Calculated properties

## Hf2VC3 in P-3m1, Ge substituting for C (next to 3 Hf and 3 V), 1 in 12
MS-PBEl results
DOS near E_F (about ±0.4 eV): 0.335 states/eV per atom

## double perovskite TaAlCa₂O₆, point defect N_{O} (site 1 of 3), sublattice concentration 1/24
SevenNet-l3i5 (machine-learned potential) results
energy of substitution: 5.12 eV